Simulation summary

NbWTe4, freestanding sheet, +0.5% in-plane uniaxial strain perpendicular to the shortest lattice vector by r2SCAN -> lattice parameter along the a axis 3.622 Å, b-axis length 6.304 Å, avg. NN distance rNN 2.747 Å, geometric thickness (center to center of the outermost atoms) 3.771 Å, minimum distance from Nb to its nearest neighbors 2.785 Å, longest Nb bond length in the first coordination shell 2.832 Å
Co3Ga2B2 (Cmmm) by HSE06 -> density of states within about 0.2 eV of the Fermi energy 0.350 states/eV per atom
RaBi2O6 (P-31m, trigonal), using the RaSb2O6 cell parameters by PBEsol -> hole conductivity effective mass (directional harmonic mean) 2.035 mₑ
ScAl2BP4 (Imm2, orthorhombic) by MACE-MPA-0 (machine-learned potential) -> K0 65 GPa
UPdSb2 (P4/nmm, tetragonal) by LDA (VWN) -> density of states within about 0.4 eV of the Fermi energy 1.851 states/eV per atom, highest spin moment of any atom 1.693 μB
Pd4Ag5 (Immm, orthorhombic), -1.5% (100) biaxial strain by r2SCAN -> lattice parameter along the a axis 2.900 Å, b-axis length 8.408 Å, cell length c 11.73 Å, calculated density 11.21 g/cm3, avg. NN distance rNN 2.781 Å, minimum distance from Ag to its nearest neighbors 2.779 Å
Ti2MnCdC (P4/mmm, tetragonal) by HSE12s (remark: doubtful: a missing or small moment may come from starting with too little spin, or none) -> density of states within about 0.4 eV of the Fermi energy 0.497 states/eV per atom
NiSbSe4 (C2/m, monoclinic) by MS-B86bl -> density of states within about 0.2 eV of the Fermi energy 0.605 states/eV per atom
Hf2Ni2AlAs (I-42d, tetragonal), uniaxial strain ∥ [001]: -1% by r2SCAN+rVV10 -> hole conductivity effective mass (directional harmonic mean) 0.585 mₑ, strain-induced change in total energy 1.134 meV atom⁻¹, uniaxial stress (tension positive) -2.214 GPa
C8H26Al2N4 (P-1, triclinic) by mBEEF -> hole conductivity effective mass (directional harmonic mean) 3.202 mₑ
Hg4STe3 (R3m, rhombohedral) by PET-MAD-S 1.6 (machine-learned potential) -> volume per atom 33.1 Å³/atom
Ti2NbSnS8 (P2/m, monoclinic) by MACE-MPA-0 (machine-learned potential) (remark: doubtful: it includes the strain energy of another functional's geometry) -> formation energy from the elements -0.94 eV atom⁻¹
Pt7Al (Fm-3m) by GFN1-xTB (tight binding) -> modulus of rigidity (Hill average) 13.82 GPa, Young's modulus E in the Hill approximation 40.48 GPa, elastic stiffness constant C11 221.8 GPa, elastic stiffness constant C12 173.0 GPa, elastic stiffness constant C44 9.26 GPa, polycrystalline Poisson's ratio ν (Hill average) 0.464
CsAgS3 (C2/c, monoclinic), +1% (001) biaxial strain by HSE06 -> volume per atom 31.2 Å³/atom
Cr4Sn (I4/m, tetragonal) by HSE06 (remark: without LO-TO splitting) -> highest-frequency Γ mode without LO–TO splitting 362 1/cm
Na2AlF6 (P-3m1, trigonal), under 15 GPa pressure by PBEsol -> density of states within about 0.2 eV of the Fermi energy 0.914 states/eV per atom, modulus of rigidity (Hill average) 35.14 GPa, Young's modulus E in the Hill approximation 95.98 GPa, elastic stiffness constant C11 179.9 GPa, elastic stiffness constant C12 95.95 GPa, elastic stiffness constant C13 92.85 GPa